{"formula": "rutile TiO2", "sg": "P42/mnm", "case": "interstitial H, charge 0, spin 1/2, about C1 symmetry, nucleus: Ti with 6 O at 1.97 to 2.12 Å, with the most spin", "xc": "HSE06", "remark": "hardly checked against measurements for such a metal; much of the isotropic part may be the PAW potential's error; the orbital term is left out, and may be large", "isotropic hyperfine parameter a for ⁴⁷Ti [MHz]": 32.9}
{"formula": "tetragonal O₃SrTi", "sg": "I4/mcm, No. 140", "case": "Cu-on-Ti substitution (Cu_Ti), charge -2, spin 1/2, about C1 symmetry, nucleus: Ti with 6 O at 1.80 to 2.06 Å, 3.86 Å from the atom with the most spin", "xc": "PBEsol on HSE06 geometries", "remark": "hardly checked against measurements for such a metal; some of the distortion may be the host's own", "isotropic hyperfine parameter a for ⁴⁷Ti [MHz]": -4.96, "⁴⁷Ti anisotropic hyperfine coupling b (A∥ = a + 2b) [MHz]": -0.60}